Task: estimate the LAK result for Ni2AgCu3 in Pm (remark: doubtful: it includes the strain energy of another functional's geometry).
Answer: formation enthalpy 0.22 eV per atom

Task: estimate the GGA-PBE result for In₃Sc₃YN₇ in I4mm, no. 107.
Answer: formation enthalpy -0.89 eV per atom

Q: What does r²SCAN give for Nb₂LiNaO₆ in R3, no. 146?
A: The formation enthalpy is -2.81 eV per atom.

Task: estimate the GGA-PBEsol result for MoTiCa₂O₆ in P4/mmm, no. 123.
Answer: formation enthalpy -2.81 eV per atom